When the third intermediate in the aqueous cleavage of the Si-N bond of Si(NH2)(OH)2-NH2 (a cluster model of silicon nitride) by HF with H3O⁺ (3 further explicit waters, etchant at 1 mol/L, its parts already together, associative path; at this point: adduct) is calculated with ωB97M-V/SMD//B3LYP-D4, the WBI of the Si–N bond to the leaving group is 0.45, the IAO-derived charge of the silicon center is 1.86 e, the partial charge on the leaving nitrogen from intrinsic atomic orbital analysis is -0.76 e and the Wiberg bond index of the newly formed Si–F bond is 0.52.